DFT results

At the RPBE//rev-vdW-DF2 level, CH adsorbed on Si-terminated NbSi2(10-12) precovered with 3.9 Si per nm² (1.53 nm² cell) (remark: the same calculation in rev-vdW-DF2 missed its lab check on clean surfaces; the surface itself rearranges; an adsorbed state may be short-lived; the search may have missed a lower arrangement of the layer) shows a formation energy (against CH4(g) and H2(g)) of 1.21 eV and a change in adsorption energy from the clean surface (positive if weaker) of 0.09 eV. According to rev-vdW-DF2, cyclo[CH2CH2CHCHCH] adsorbed on Al-terminated D023-ZrAl3(110) (remark: this method missed its lab check) has a formation energy (against CH4(g) and H2(g)) of 4.26 eV. According to r²SCAN+rVV10//rev-vdW-DF2, AlH(CH3) on the Al/Ni-terminated (110) surface of NiAl at an initial CH2CHCH2 coverage of 3.2 nm⁻² (surface cell area 0.94 nm²) (remark: the same calculation in rev-vdW-DF2 missed its lab check on clean surfaces) has a formation energy (against Al(s) and CH4(g)) of -0.76 eV and a change in adsorption energy from the clean surface (positive if weaker) of -0.09 eV. At the rev-vdW-DF2 level, atomic H adsorbed on Si-terminated Mo3Si(110) precovered with 11.8 N per nm² (1.35 nm² cell) (remark: this method missed its lab check on clean surfaces; the surface itself rearranges; the layer rearranges into a higher form than its reference, and a lower one may exist; the layer has a lower arrangement that the search missed; may include a further rebuilding of the surface) shows a formation energy (against H2(g)) of -1.05 eV and a change in adsorption energy from the clean surface (positive if weaker) of -0.96 eV. At the HISS level, interstitial H near the interface of amorphous HfO2 on monolayer WSe2 (5.6 Å into the amorphous HfO2 from interface 2, bonded to 1 O at charge +1, bonded to 3 Hf at charge -1, Fermi level at the VBM of monolayer WSe2, against H2 molecules) (remark: one site in one model; not checked against measurements) shows a formation energy (charge +1) of -1.00 eV, a formation energy (charge 0) of 2.65 eV and a formation energy (charge -1) of 2.52 eV. At the r²SCAN+rVV10//rev-vdW-DF2 level, OOH on acac-precovered Ir(111) (3.1 acac/nm²) (1.61 nm² cell, acac: acetylacetonate) (remark: the same calculation in rev-vdW-DF2 missed its lab check on clean surfaces; the layer rearranges into a lower form than its reference; an adsorbed state may be short-lived; the layer has a lower arrangement that the search missed; the search may have missed a lower arrangement of the layer) shows a formation energy (against H2O(g) and H2(g)) of 3.62 eV. According to rev-vdW-DF2, SiF2N(CH3)2 on Si-terminated Mo5Si3(110) (remark: this method missed its lab check) has a formation energy (against CH4(g), NH3(g), SiH4(g), HF(g) and H2(g)) of -2.52 eV. According to r2SCAN meta-GGA, the H interstitial near the amorphous Al2O3/bixbyite In2O3(001) interface (1.3 Å into the bixbyite In2O3 from interface 2, bonded to 1 O at charge +1, bonded to 1 In at charge -1, Fermi level at the VBM of bixbyite In2O3, against H2 molecules) (remark: one site in one model; not checked against measurements) has a formation energy (charge +1) of -2.16 eV. According to HSE06 (relaxed in HSE06), missing oxygen atom in amorphous Ga-Sn-Zn oxide with Ga, Sn and Zn in the atomic ratio 1:2:4 (mean over sites, Fermi level at the conduction band minimum, against ½O2) (remark: a learned potential made the glass; not checked against measurements) has a formation energy (charge +2) of 3.42 eV. According to HISS, Al on Ga's site near the interface of amorphous Al2O3 on amorphous InGa3Zn2O8 (1.1 Å into the amorphous InGa3Zn2O8 from interface 1, at a site bonded to 4 O, Fermi level at the VBM of amorphous InGa3Zn2O8, against fcc Al and α-Ga) (remark: one site in one model; includes a wider rearrangement of the stack; not converged with the cell's size; a hybrid's energy for a metal is a doubtful reference; not checked against measurements) has a formation energy (charge 0) of -2.95 eV. According to RPBE//rev-vdW-DF2, CH2C(O)CHC(CH2)O on Al/Ru-terminated RuAl(110) (remark: the same calculation in rev-vdW-DF2 missed its lab check) has a formation energy (against CH4(g), H2O(g) and H2(g)) of 7.00 eV. At the RPBE//rev-vdW-DF2 level, atomic Si adsorbed on Ru/Si-terminated CsCl-type RuSi(110) precovered with 6.2 P per nm² (0.97 nm² cell) (remark: the same calculation in rev-vdW-DF2 missed its lab check on clean surfaces) shows a formation energy (against SiH4(g) and H2(g)) of 0.68 eV and a change in adsorption energy from the clean surface (positive if weaker) of 0.41 eV. At the rev-vdW-DF2 level, cyclo-CH(O)CH2CH2CHCHCH2CH2CH adsorbed on Rh(100) (remark: this method missed its lab check) shows a formation energy (against H2O(g), CH4(g) and H2(g)) of 6.40 eV. At the rev-vdW-DF2 level, Al(CH3CH(CH2)CH3)Cp adsorbed on Al/Cu-terminated η2-CuAl(001) (axes b < c < a) (remark: this method missed its lab check) shows a formation energy (against Al(s), CH4(g) and H2(g)) of 7.30 eV. At the optB88-vdW//rev-vdW-DF2 level, AlH(CH3) adsorbed on Al-terminated γ-TiAl(110) precovered with 4.4 N(CH3)2 per nm² (1.37 nm² cell) (remark: the same calculation in rev-vdW-DF2 missed its lab check on clean surfaces; the layer rearranges into a higher form than its reference, and a lower one may exist) shows a formation energy (against Al(s) and CH4(g)) of -0.71 eV and a change in adsorption energy from the clean surface (positive if weaker) of -0.31 eV. At the r2SCAN meta-GGA level, an interstitial H atom near the interface of an Al2O3 layer on Si(001) (7.9 Å into the Si from interface 2, the lower (001) face of Si against Al2O3, bonded to 2 Si at charge +1, bonded to 1 Si at charge -1, Fermi level at the VBM of Si, against H2 molecules) (remark: one site in one model; not checked against measurements) shows a formation energy (charge 0) of 1.66 eV and a formation energy (charge -1) of 2.19 eV.